Formula  Space group  Case  Functional  Remark  Result
Si-doped layered hexagonal Al0.75Sc0.25N with charge-compensating cation vacancies (Si on 6.25%, vacancies on 2.08% of cation sites), layers held flat  -  clamped to the wurtzite phase's (0001) plane at -3% biaxial strain, one quasi-random Al32Sc12Si3N48 cell  LDA  the same calculation in HSE06 missed its lab check  calculated band gap (counting any defect levels) 1.89 eV
HI* dissociation into H* and I* on PF3-covered Ru(0001) (PF3 coverage 2.9 nm⁻²)  -  1.02 nm² cell  harmonic transition-state theory on r²SCAN+rVV10//rev-vdW-DF2  the same calculation in rev-vdW-DF2 missed its lab check on clean surfaces' barriers; the saddle is mainly another motion than the bond's breaking  log10 of the forward rate constant in s⁻¹ (200 °C) 12.6; log10 of the forward rate constant in s⁻¹ (300 °C) 12.7; log10 of the forward rate constant in s⁻¹ (400 °C) 12.7; log10 of the backward rate constant in s⁻¹ (300 °C, per site at unit coverages) -6.8
monoclinic (P21/c) Hf0.25Zr0.75O2 with Ga on 12.5% of the cation sites and compensating vacancies on 3.12% of the O sites  -  stress-free, one quasi-random Zr21Hf7Ga4O62 cell  HSE  not checked against measurements  calculated band gap (counting any defect levels) 5.39 eV
the aqueous cleavage of the Si-H bond of SiH2(NH2)-H (a cluster model of hydrogen-rich nitride or polysilazane) by HF2⁻  -  3 further explicit waters, etchant at 1 mol/L, associative path  r²SCAN-D4/SMD//B3LYP-D4  this method missed its lab check  Gibbs energy of the reactant complex relative to the separated reactants (25 °C) 22.4 kJ/mol; Gibbs energy of the first transition state relative to the separated reactants (Si-F forms, 25 °C) 34.2 kJ/mol; Gibbs energy of the first intermediate relative to the separated reactants (adduct, 25 °C) -32.4 kJ/mol; Gibbs energy of the second transition state relative to the separated reactants (Si-F forms, 25 °C) 1.7 kJ/mol; Gibbs energy of the second intermediate relative to the separated reactants (adduct, 25 °C) -19.9 kJ/mol; Gibbs energy of the third transition state relative to the separated reactants (Si-H breaks, 25 °C) 24.6 kJ/mol
gaseous GeMe3(OH)  -  name: hydroxytrimethylgermane  G0W0@ωB97X-D3(BJ)//ωB97X-D3(BJ)  -  binding energy of occupied level 1 (counted from the highest, with levels of like energy grouped) 10.3 eV; binding energy of occupied level 2 (counted from the highest, with levels of like energy grouped) 10.7 eV; binding energy of occupied level 3 (counted from the highest, with levels of like energy grouped) 11.9 eV; binding energy of occupied level 4 (counted from the highest, with levels of like energy grouped) 12.0 eV; binding energy of occupied level 5 (counted from the highest, with levels of like energy grouped) 14.0 eV; binding energy of occupied level 6 (counted from the highest, with levels of like energy grouped) 14.3 eV
ceria (cerium dioxide)  -  substitutional cadmium on the cerium site, with the pure elements as reservoirs  rev-vdW-DF2 with HSE06 band edges  not checked against measurements  formation energy with Fermi level in mid gap 9.29 eV; most stable charge with Fermi level in mid gap -2 e
gallium nitride  -  native nitrogen interstitial adjacent to substitutional manganese on the gallium site, charge -1, Cs symmetry  PBEsol at r²SCAN's lattice  -  bond length N-N (at the defect) 1.422 Å
molybdenum  Im-3m, No. 229  ordered alloy with beryllium at a site fraction x = 1/16 on the molybdenum sublattice, neutral Mo15Be cell of symmetry Pm-3m, in tension along [100], other stresses relaxed  r²SCAN  -  volume change (at 1% tensile strain) 0.5 %; volume change (at 2.5% tensile strain) 1.1 %; volume change (at 5% tensile strain) 2.3 %; volume change (at 7.5% tensile strain) 3.2 %; volume change (at 10% tensile strain) 4.1 %; volume change (at 12.5% tensile strain) 4.7 %
gaseous RhCp(chd)  -  name: (1,3-cyclohexadiene)(cyclopentadienyl)rhodium  G0W0@ωB97X-D3(BJ)//ωB97X-D3(BJ)  not checked against measurements  binding energy of occupied level 25 (counted from the highest, with levels of like energy grouped) 26.8 eV
gas-phase reaction Zr(NH2)(OMe)3 → Zr(NH2)(OMe)2 + OMe  -  -  a collision-limit estimate on r²SCAN-D4//PBE0-D3(BJ)  not checked against measurements  log10 of an upper bound on the high-pressure rate constant in s⁻¹ (200 °C) -30.3; log10 of an upper bound on the high-pressure rate constant in s⁻¹ (300 °C) -21.7; log10 of an upper bound on the high-pressure rate constant in s⁻¹ (400 °C) -15.7
O interstitial (O_i) near the interface, m-ZrO2(001) on a-SiO2  -  4.1 Å into the amorphous SiO2 from interface 1, bonded to 2 Si at charge 0, bonded to 2 Si at charge -2  HISS  one site in one model; includes a wider rearrangement of the stack; the defect moves or rebonds away from this site; not converged with the cell's size; its depth differs with its charge; the same calculation in HSE06 missed its lab check  transition level above valence band of monoclinic ZrO2 (0/-2) 3.40 eV
4H-SiC  P63mc  B on Si's site next to Mg on Si's site, 4H polytype, charge 0, spin 3/2, on the quasi-cubic site of Si and the quasi-cubic site of Si, about C1 symmetry, nucleus: Si with 4 C at 1.88 to 1.90 Å, 1.88 Å from the atom with the most spin  r²SCAN on HSE06 geometries  the ground state is unsure; the isotropic part lacks core polarization  isotropic ²⁹Si hyperfine coupling a 11.3 MHz; axial ²⁹Si hyperfine coupling b (A∥ = a + 2b) -0.42 MHz
HfO2 (polar orthorhombic, No. 29) doped with La and Mo on 12.5% and 6.25% of the cation sites respectively  -  stress-free, one quasi-random Hf26La4Mo2O64 cell, single domain, axis 1 the long one and 3 along the polarization as counted from fluorite  r²SCAN+rVV10  not checked against measurements  elastic constant C11 276 GPa; elastic constant C22 343 GPa; elastic constant C33 342 GPa; elastic constant C23 126 GPa; elastic constant C13 92 GPa; elastic constant C12 119 GPa
In-Ga-Zn oxide (amorphous, 2:1:3 metal atomic ratio)  -  Zn atom (bonded to 4 O; to 5 O without the defect; 3.74 Å from the defect) at interstitial H (charge -1; as H on metal; nearest metals Zn at 1.6 Å, Zn at 1.7 Å, Ga at 2.5 Å, Zn at 2.5 Å and Ga at 3.0 Å)  r²SCAN  not checked against measurements; a learned potential made the glass; usually not the lowest form at this charge; without the cell's charged background, about 0.2 eV higher per unit of positive charge; with the core hole its sign may differ  initial-state Zn 1s binding-energy shift (relative to its element's mean in the defect-free film) -0.13 eV; initial-state Zn 1s binding-energy shift (relative to the same atom without the defect) 0.11 eV
Rh(111)/wz-Al0.86B0.14N(0001)/Rh(111) heterostructure under short-circuit conditions  -  8 cation planes thick, ordered alloy with zigzag chains of the rarer cation, fcc Rh strained to fit the film, abrupt single-domain model  TASK on r²SCAN+rVV10 geometries  the same calculation in r2SCAN+rVV10 missed its lab check; includes any change in the interface's bonding  change in the electron barrier on polarization switching (pointing away from the electrode minus toward it) 0.99 eV
rutile tin dioxide  P4_2/mnm, No. 136  substitutional magnesium on the tin site, net spin 1 μB at charge -1 and 0 μB at charge -2  r²SCAN + one-dimensional multiphonon theory with HSE06 coupling  from an extrapolated curve; near or past the s-wave limit, so it only shows fast capture; such values missed their lab check badly, and real capture can be far faster  direct multiphonon capture cross-section at 300 K (hole capture at charge -2) 2.7e-13 cm²
ordered Hf0.5Zr0.5O2  Pc, No. 7  oxygen-site vacancy adjacent to substitutional tantalum on the hafnium site, polar orthorhombic phase, Hf and Zr in alternate (001) planes, charge +1, on the O site with 2 Hf at 2.13 to 2.25 Å and 2 Zr at 2.13 to 2.26 Å, atom: O with 1 Ta at 1.93 Å, 1 Hf at 2.20 Å and 1 Zr at 2.24 Å, 1.9 Å from the defect  PBEsol ΔSCF on r²SCAN geometries  such values missed their lab check  core-level O 1s binding-energy shift (relative to the same site in the perfect crystal) 0.46 eV; core-level O 1s binding-energy shift (relative to the mean over O's sites in the perfect crystal) 0.23 eV
α-cristobalite SiO2(101) with 2.4 OSiMe3 and 2.4 OH per nm²  -  reaction O-H* + InMe3 → O-InMe2* + CH4 (first ligand exchange), 1.63 nm² cell  HSE06-D3(BJ)//r²SCAN+rVV10 with a CCSD(T) cluster correction  not checked against measurements  adsorption energy before reaction (negative if bound) -0.73 eV; reaction energy (from the separated reactants to the separated products) -1.18 eV; reaction energy (from the separated reactants to the adsorbed products, before desorption) -1.42 eV; desorption energy of the gaseous product 0.23 eV
In-Ga-Zn oxide (amorphous, 5:1:6 metal atomic ratio)  -  O atom (bonded to 3 In; 3.56 Å from the defect) at interstitial H (charge -1; as H on metal; nearest metals Zn at 1.6 Å, In at 2.0 Å, In at 3.3 Å, In at 3.3 Å and Zn at 3.4 Å)  r²SCAN  such values missed their lab check; a learned potential made the glass; usually not the lowest form at this charge  quadrupole coupling C_Q of ¹⁷O 4.85 MHz; field-gradient asymmetry η 0.46
C_O near the a-HfO2/a-InGaZn4O7 interface  -  0.2 Å into the amorphous HfO2 from interface 1  TASK  one site in one model; includes a wider rearrangement of the stack; an unsure charge correction; its depth differs with its charge; the same calculation in HSE06 missed its lab check  transition level above valence band of amorphous InGaZn4O7 (+6/+4) 1.42 eV
the aqueous cleavage of the Ge-O bond of Ge(OH)3-OGe(OH)3 (a cluster model of GeO2) by HF  -  1 further explicit water, etchant at 1 mol/L, associative path  LC-ωPBE-D3(BJ)/SMD//B3LYP-D4  this method missed its lab check; the change with temperature is unreliable  log10 of the Eyring rate per bond in s⁻¹ (80 °C, 1 mol/L of etchant) 5.4
zircon-type hafnium silicate  -  interstitial titanium atom  r²SCAN with HSE06 band edges  a lower state may be missing; less sure for a partly filled d or f shell; the host's gap may be too narrow  transition level above valence band (+2/+1) 4.75 eV; transition level below conduction band (+2/+1) 2.49 eV; transition level above valence band (+1/-1) 5.47 eV; transition level below conduction band (+1/-1) 1.78 eV; transition level above valence band (-1/-2) 5.75 eV; transition level below conduction band (-1/-2) 1.49 eV
monoclinic hafnia  P2_1/c, No. 14  interstitial copper atom adjacent to substitutional silicon on the hafnium site, charge +2, spin 1/2, about C1 symmetry, nucleus: O with 1 Cu at 1.92 Å and 3 Hf at 2.13 to 2.17 Å, 1.92 Å from the atom with the most spin  HSE  -  isotropic ¹⁷O hyperfine coupling a -27.4 MHz; axial ¹⁷O hyperfine coupling b (A∥ = a + 2b) -13.5 MHz; quadrupole coupling eQVzz/h of ¹⁷O -2.76 MHz; field-gradient asymmetry η 0.50; net spin on the atom (in its Voronoi cell) 0.071 electrons; net s spin on the atom (in its PAW sphere) 0.004 electrons
polar orthorhombic (Pca21) HfO2 with Gd on 6.25% of the cation sites and compensating vacancies on 1.56% of the O sites  -  (001) film at +3% biaxial strain, one quasi-random Hf30Gd2O63 cell, lowest unconstrained path found for polarization reversal in 32 formula units  r²SCAN+rVV10  not checked against measurements; the path passes a structure below both polar states; its saddle is one of uniform reversal  switching barrier 23.2 meV per formula unit
N on O's site in a stack of amorphous Al2O3 between Ru(0001) electrodes  -  5.6 Å from the electrode's outer plane at interface 1, in the amorphous Al2O3, at a site bonded to 3 Al, 10.5×10¹³ per cm²  HSE  one site in one model; includes a wider rearrangement of the stack; run without spin; not checked against measurements  formation energy at the electrode's Fermi level (against N2 molecules and O2 molecules) 3.82 eV
reaction Ir(hfac)(CO)2* → Ir(hfac)(CO)* + CO* on Ir(111) precovered with 1.2 hfac per nm²  -  1.61 nm² cell, hfac: hexafluoroacetylacetonate  harmonic transition-state theory on rev-vdW-DF2  this method missed its lab check on clean surfaces' barriers; may be too fast, as any rise to the separated fragments isn't counted  log10 of the forward rate constant in s⁻¹ (200 °C) 8.5; log10 of the forward rate constant in s⁻¹ (300 °C) 9.1; log10 of the forward rate constant in s⁻¹ (400 °C) 9.6; log10 of the reaction probability per collision from the gas (300 °C, if the layer doesn't block it) 0.0
silicon  -  interstitial nickel atom adjacent to zinc on a lattice site, charge -1, spin 1/2, about Cs symmetry, nucleus: Si with 4 Si at 2.36 Å, 8.01 Å from the atom with the most spin, mean of 2 alike  HSE  -  net spin on the atom (in its Voronoi cell) 0.010 electrons; net s spin on the atom (in its PAW sphere) 0.001 electrons; net p spin on the atom (in its PAW sphere) 0.004 electrons
clean Pt(111)  -  O atom (in C5MoO5; bonded to C; O-C 1.13 Å) of reacted Mo(CO)6 (split into C5MoO5 (on Pt) and CO (on Pt)), coverage 0.94 per nm²  r²SCAN ΔSCF on r²SCAN+rVV10 geometries  its lab check passed, but had no case like this; other products may be lower; a charge-transfer final state, so the main line may lie higher  core-level O 1s binding energy (from the Fermi level, calibrated to one measured line) 532.63 eV
a-GaZnO (Ga:Zn = 1:2)  -  O atom (bonded to 1 Ga and 2 Zn; 2.92 Å from the defect) at an O vacancy (charge +2; the missing O was bonded to 1 Ga and 2 Zn; nearest metals Zn at 1.7 Å, Ga at 2.6 Å, Zn at 3.1 Å, Zn at 3.2 Å and Ga at 3.3 Å)  LAK on r²SCAN geometries  such values missed their lab check; a learned potential made the glass  quadrupole coupling C_Q of ¹⁷O 3.21 MHz
a-InZnO (In:Zn = 1:5)  -  Zn atom (with a share of the trapped electrons; neighbours O at 2.00, 2.08 and 2.18 Å; nearest metal Zn at 2.53 Å; 1.83 Å from the defect) at an O vacancy holding one H (charge -1; as H on metal; the missing O was bonded to 4 Zn; nearest metals Zn at 1.7 Å, Zn at 1.8 Å, Zn at 1.9 Å, Zn at 2.1 Å and Zn at 3.2 Å)  r²SCAN  not checked against measurements; a learned potential made the glass; it may ionize in a larger cell; metals trap two of the electrons, and in HSE06 such forms are almost never as stable as charge +1; without the cell's charged background, about 0.2 eV higher per unit of positive charge; with the core hole its sign may differ  initial-state Zn 1s binding-energy shift (relative to its element's mean in the defect-free film) 0.49 eV; initial-state Zn 1s binding-energy shift (relative to the same atom without the defect) 0.39 eV
β-Ga2O3  C2/m  Zr on Ga's site next to a vacancy of Ga, on the Ga site with 4 O neighbours at a mean 1.84 Å and the Ga site with 4 O neighbours at a mean 1.84 Å, net spin 1 μB at charge -1 and 0 μB at charge -2, in a metastable form at charge -1  HISS  it has rearranged away from the named sites; one charge is never the lowest (negative U); such values missed their lab check  relaxation energy (charge -1, from the geometry of charge -2) 1.43 eV; Huang Rhys factor (charge -1, from the geometry of charge -2) 36; effective phonon energy (charge -1, along the -1/-2 configuration coordinate) 35 meV; relaxation energy (charge -2, from the geometry of charge -1) 1.53 eV; Huang Rhys factor (charge -2, from the geometry of charge -1) 35; effective phonon energy (charge -2, along the -1/-2 configuration coordinate) 39 meV
O-deficient site (V_O) with added N close to the a-Al2O3/a-InGaZnO4 interface  -  1.5 Å into the amorphous InGaZnO4 from interface 1  r²SCAN  one site in one model; a nearby site is lower; a lower state of another sort isn't counted; a lower structure may be missing; the defect moves or rebonds away from this site; not checked against measurements  passivation reaction energy (negative if exothermic) exchanging atoms with N2 molecules (Fermi level at mid-gap of amorphous InGaZnO4) 1.62 eV; passivation reaction energy (negative if exothermic) from NH3, releasing 3/2 H2 (Fermi level at mid-gap of amorphous InGaZnO4) 2.61 eV